Computed values

| compound | case | theory | remark | mean Ti polar displacement ⟨ub⟩ [Å] | avg. Ti polar shift ∥ c [Å] | ionic polarization P_ion (nominal charges) [μC/cm2] |
|---|---|---|---|---|---|---|
| anatase TiO₂:Er (2 Er replacing Ti, 1 O vacancy, 8-formula-unit cell) | lowest arrangement found, stress-free, space group P1, the ideal anatase cell's axes a ≤ b | DFT (PBEsol) | not checked against measurements; the anatase cell is probably only metastable; includes local shifts around the defects | 0.187 | 0.091 | 28.3 |